Calculations on Co3 Ge2 Si1 Ti3 (space group P-62m) with PET-OMat-S (machine-learned potential) yield a lowest optical phonon frequency at Γ (imaginary shown as negative) of 42.10 cm⁻¹.

With GGA-PBEsol, we obtain for C1 N1 Ti2 (space group R-3m) (cell parameters taken from Zr2CN) a lowest optical phonon frequency at Γ (imaginary shown as negative) of 75.96 cm⁻¹.

Calculations on Ba2 Nb1 O6 Pb1 (space group P4/mmm) with MACE-MPA-0 (machine-learned potential) yield a lowest optical phonon frequency at Γ (imaginary shown as negative) of -237.8 cm⁻¹.

Calculations on Cs1 I6 Na1 Pb2 (space group P4/mmm) with PET-OMAD-S (machine-learned potential) yield a lowest optical phonon frequency at Γ (imaginary shown as negative) of -73.00 cm⁻¹.